First-principles data

- O2_ads → 2 O_ads on MoSi2(112) (tetragonal, Si-terminated, O precoverage 12.1 nm⁻²), 1.24 nm² cell: harmonic transition-state theory on RPBE//rev-vdW-DF2 (remark: the layer has a lower arrangement that the search missed; the surface itself rearranges; the layer rearranges into a higher form than its reference, and a lower one may exist; may include a further rebuilding of the surface; the path may rise further; any barrier to entering the layer is left out; only an estimate, as no saddle converged) log10 of the reaction probability per collision from the gas (300 °C, if the layer doesn't block it) 0.0
- unsupported 6-cation-layer (010) slab cleaved from ferroelectric o-HfO2 (Pca21), polar axis c, with 2 × (O replaced by 2 F) on each face per 26 Å² cell: r2SCAN+rVV10 (remark: not checked against measurements) mean bond length of F bound to 2 cations (at the surface) 2.12 Å, mean Bader charge of F bound to 2 cations (at the surface) -0.74 e, mean bond length of O bound to 4 cations (at the surface) 2.19 Å, mean Bader charge of O bound to 4 cations (at the surface) -1.33 e
- amorphous indium-gallium oxide (1:1 In:Ga), O atom (bonded to 4 In at 2.16 to 2.25 Å), defect-free, quenched sample 3: HSE06 on r2SCAN geometries (remark: such values missed their lab check; a learned potential made the glass) quadrupole coupling C_Q of ¹⁷O 4.08 MHz
- AB-type thermal ALD process for Mo on Mo(321) (A = Mo((CH3)3CN)2(N(CH3)2)2, B = H2O), doses: 10 Pa for 2 s then 100 Pa for 10 s, with 5 s purges: a mean-field microkinetic model on rev-vdW-DF2 (worse than guessing on published processes) (remark: this model missed its lab check; every site acts as a step edge in the model; the model has no sink for the precursor's carbon, so any that stays limits growth; no sign that the precursor is stable; saturation is unsure, as dense layers rebuild the surface; rests on which adsorbates are assumed to crowd each other; the precursor may go on decomposing, so the real window may end far lower; the film may be impure) highest temperature of the ALD window (scanned from 50 to 400 °C) 400 °C
- Co/Si-terminated CoSi(100) with one Si atom 3.0 Å below the surface replaced by Mg: r2SCAN+rVV10 on rescaled rev-vdW-DF2 geometries (remark: the same calculation in rev-vdW-DF2 missed its lab check on pure metals; the slab may have a lower magnetic state; the clean slab may be magnetic) substitution energy (Mg taken from solid Mg, Si returned to solid Si) 1.51 eV
- subsurface interstitial N under the W(110) surface, the most weakly bound atom of an adsorbed layer of 5.3 N atoms/nm² (3 per cell), with the others left on the surface, most stable site up to 2.15 Å deep: rev-vdW-DF2 vibrational frequency of N in the fixed host (lowest of three modes) 328 cm⁻¹, vibrational frequency of N in the fixed host (middle of three modes) 362 cm⁻¹, vibrational frequency of N in the fixed host (highest of three modes) 773 cm⁻¹
- RhAl (Pm-3m), Si on Rh's site at the antiphase boundary on (110), with a shift of 1/2[1-11], after sliding sideways from the ideal structure: PBEsol on r2SCAN geometries (remark: not checked against measurements) segregation energy (on the site nearest the fault plane, negative if bound) -1.396 eV
- ordered Hf0.5Zr0.5O2 (Pc, no. 7), F–H complex (F(O)–H(i)), polar orthorhombic phase, Hf and Zr in alternate (001) planes, charge -1, spin 1/2, on the O site with 1 Hf and 2 Zr at a mean 2.11 Å, about C1 symmetry, nucleus: Zr with 1 H at 2.04 Å, 6 O at 2.06 to 2.55 Å and 1 F at 2.50 Å, 3.51 Å from the atom with the most spin: DFT-HSE06 (remark: this charge is never the stable one) net spin on the atom (in its Voronoi cell) 0.246 electrons, net s spin on the atom (in its PAW sphere) 0.023 electrons, net d spin on the atom (in its PAW sphere) 0.180 electrons, net f spin on the atom (in its PAW sphere) 0.001 electrons